DFT results

[DFT (r2SCAN)] MnFeCoRh (space group F-43m): total magnetic moment per atom = 2.26 μB per atom
[r2SCAN+rVV10 with HSE06 band edges] Fm-3m Au(111) on Pnma YAlO3(100) (remark: this method failed a lab check: a barrier's change between two metals on one substrate): n-SBH = 3.73 eV, p-SBH = 3.62 eV